First-principles data

1. gaseous BCl(NEt2), name: chloro(diethylamido)boron: ωB97M-V without VV10//ωB97X-D3(BJ) (remark: not checked against measurements) mean static electronic polarizability 13.5 Å³
2. gas-phase DEA reaction e⁻ + LuF → Lu + F⁻: PBE0-D3(BJ)//ωB97X-D3(BJ) (remark: not checked against measurements; includes a large, rough spin-orbit shift; an atom's spin-orbit lowering may be too small) thermochemical threshold energy at 0 K 3.94 eV
3. parallel bilayer of H-MoTe2 midway between AbA BcB and AbA CaC stacking, stacking read from the bottom up, capitals denote anions, electrostatically doped in a symmetric double-gate geometry, carrier temperature 300 K, ions clamped: r2SCAN+rVV10 (remark: not checked against measurements) electronic free energy relative to AbA BcB stacking with 3×10¹³ holes per cm² 18.64 meV per unit cell, electronic free energy relative to AbA BcB stacking with 1×10¹³ holes per cm² 18.55 meV per unit cell, electronic free energy relative to AbA BcB stacking with 0.3×10¹³ holes per cm² 18.45 meV per unit cell, electronic free energy relative to AbA BcB stacking with no carriers 18.39 meV per unit cell, electronic free energy relative to AbA BcB stacking with 0.3×10¹³ electrons per cm² 18.41 meV per unit cell, electronic free energy relative to AbA BcB stacking with 1×10¹³ electrons per cm² 18.41 meV per unit cell
4. bare TiN(100), reaction RuO4 → RuO3* + O* at a full inhibitor layer of 1,2,4-triazole (bound by triazole → C2H2N3* + ½ H2; 5.6 per nm²), less one molecule per cell,, 1.78 nm² cell, gas at 10 Pa: transition-state theory on rev-vdW-DF2//r2SCAN+rVV10 (remark: not checked against measurements; from a constrained structure, not a true saddle; with estimated vibrations) Arrhenius activation energy of the reaction from the adsorbed state (250 °C) 0.63 eV, log10 of the rate constant of the reaction from the adsorbed state in s⁻¹ (250 °C) 7.1, log10 of the reverse rate constant in s⁻¹ (250 °C) 11.1, log10 of the forward rate per site in s⁻¹, ignoring the reverse reaction (250 °C) 4.3
5. bare Ru(0001), reaction CHO2* → H* + CO2 at a full inhibitor layer of HCOOH (bound by HCOOH → CHO2* + ½ H2; 7.6 per nm²), 1.57 nm² cell: rev-vdW-DF2//r2SCAN+rVV10 (remark: r2SCAN+rVV10 missed its lab check on layers' densities and losses) reaction energy (to the adsorbed products) 0.88 eV, reaction energy (to the separated products) 0.89 eV, desorption energy of the gaseous product 0.01 eV
6. organosilicate glass (SiCOH) with one methyl group to each Si (modelled as Si22C22O33H66), one triplet O2 molecule, at one cell's lowest site, centred 1.1 Å from the nearest atom of the undisturbed glass, closest contact O to H 2.60 Å: PBE0-D3(BJ) on r2SCAN+rVV10 geometries (remark: not checked against measurements; the glass is a bond-switching model; the search can miss sites where the gas takes an electron or reacts) solution energy (from the free gas, negative if bound) -0.16 eV
7. amorphous InGaZnO4, O atom (bonded to 1 In and 3 Zn; 3.54 Å from the defect) at an O vacancy (charge +2; the missing O was bonded to 2 Ga and 1 Zn; nearest metals Zn at 1.8 Å, Ga at 2.2 Å, Ga at 2.3 Å, Zn at 2.9 Å and Zn at 3.4 Å): r2SCAN meta-GGA (remark: such values missed their lab check; a learned potential made the glass) quadrupole coupling C_Q of ¹⁷O 3.27 MHz, field-gradient asymmetry η 0.61
8. wurtzite AlN (space group P63mc), Be on Al's site, charge -1, no free-carrier scattering, 1e20 defects/cm³: PBEsol (partly with r2SCAN force constants) + T-matrix and Boltzmann transport (remark: the same calculation in r2SCAN missed its lab check on dopants that give free carriers; the defect's scattering is probably a little low) lattice thermal conductivity at 300 K (perpendicular to c) 246 W/(m K), lattice thermal conductivity at 300 K (along c) 224 W/(m K)
9. gaseous SbCl2(SMe), name: dichloro(methanethiolato)antimony: ωB97M-V without VV10//ωB97X-D3(BJ) dipole moment 1.29 D
10. alpha-Al2O3, antimony substituting for aluminum: r2SCAN with HSE06 band edges zero phonon line (hole capture at charge 0) 4.18 eV, relaxation energy (hole capture at charge 0) 1.33 eV, mean phonon energy (hole capture at charge 0) 76 meV, lower bound on the Huang Rhys factor (hole capture at charge 0) 17.4, classical barrier to nonradiative capture (hole capture at charge 0) 1.52 eV, emission width at 300 K (hole capture at charge 0) 0.79 eV
11. α-PdCl2 (110) surface, reaction Pd(TMEDA)* + 2 Cl* → Pd vacancy + PdCl2(TMEDA)(g) (TMEDA = tetramethylethylenediamine) at a top Pd atom (originally bonded to 4 Cl), A = 1.55 nm² per surface cell: HSE06-D3(BJ)//r2SCAN+rVV10 (remark: not checked against measurements) desorption energy of the etch product 3.61 eV
12. bare c(4×4)β-reconstructed GaAs(001) surface, reaction InCH3(g) → InCH3* (adsorption of a growth species), lateral cell area of 1.28 nm²: rev-vdW-DF2//r2SCAN+rVV10 (remark: not checked against measurements; a bond of the slab itself opens) adsorption energy (negative if bound) -1.42 eV
13. reaction cyclo[C(CH2CH3)(O)CHCHCHCHCH]* → PhEt* + O* on Mo(110), PhEt: ethylbenzene: r2SCAN+rVV10//rev-vdW-DF2 (remark: the same calculation in rev-vdW-DF2 missed its lab check) activation barrier from the adsorbed reactant 0.12 eV
14. amorphous indium gallium zinc oxide with an atomic ratio of In:Ga:Zn = 4:2:3, O atom (of a hydroxyl; neighbours Ga at 1.87 Å (which has 4 O), Zn at 1.96 Å (4 O); H at 0.999 Å; 1.0 Å from the defect) at interstitial H (charge -1; as a hydroxyl; nearest metals Ga at 2.4 Å, Zn at 2.6 Å, Zn at 2.8 Å, In at 2.9 Å and Ga at 3.0 Å): HSE06 on r2SCAN geometries (remark: such values missed their lab check; a learned potential made the glass; metals trap two of the electrons, and in HSE06 such forms are almost never as stable as charge +1) quadrupole coupling C_Q of ¹⁷O 5.41 MHz, field-gradient asymmetry η 0.69
15. amorphous Ga-Zn oxide (Ga:Zn = 1:5), 12 non-hydroxyl O atoms (those within 4 Å of the defect) at interstitial H (charge +1; as a hydroxyl; nearest metals Zn at 2.4 Å, Zn at 2.4 Å, Zn at 2.6 Å, Zn at 2.8 Å and Zn at 2.8 Å): r2SCAN meta-GGA (remark: not checked against measurements; a learned potential made the glass; includes a lasting rearrangement of the glass; without the cell's charged background, about 0.2 eV higher per unit of positive charge) mean initial-state O 1s binding-energy shift (relative to the same atoms without the defect) 0.04 eV
16. amorphous SiO2 with 4.1 OH/nm², butanoic acid adsorbed, slab cell with a surface area of 1.45 nm²: r2SCAN+rVV10 (remark: not checked against measurements; one patch of a glass that a learned potential made; the slab has a lower form) molecular adsorption energy (negative if bound) -1.33 eV